First-principles data

Within ωB97M-V/SMD//B3LYP-D4, H₃O⁺-assisted hydrolysis of SnF₃–OSn(OH)₃ (a cluster mimicking SnO₂) at the Sn–O bond in water (3 further explicit waters, etchant at 1 mol/L, hydrolysis) (remark: this method missed its lab check; the metal has fewer neighbors than in many solids, so may react far more easily than its film; the metal may hold too few waters; ωB97M-V's barriers on metals are below measured ones; forms with a further bridge, which can be much lower, were left out) is found to have a gas-phase ΔE_el part of the activation Gibbs energy at 25 °C of 63.1 kJ mol⁻¹, a continuum solvation component of the Gibbs free energy barrier at 25 °C of 5.7 kJ mol⁻¹, a ΔZPVE term in ΔG‡ (25 °C) of -3.5 kJ mol⁻¹, a finite-temperature enthalpy correction to the Gibbs free energy barrier (without ZPVE) at 25 °C of -1.0 kJ mol⁻¹ and a -TΔS term in the Gibbs free energy barrier at 25 °C of 1.1 kJ mol⁻¹.